Simulation summary

crystal	space group	method	remark	result
GaIr2Mg	Fm-3m, No. 225	PBEsol+SOC	-	density of states within about 0.2 eV of the Fermi level 0.349 states/eV per atom
SnIn2I4	C2/m, No. 12	GGA-PBEsol	without LO-TO splitting	highest zone-center phonon 114 cm-1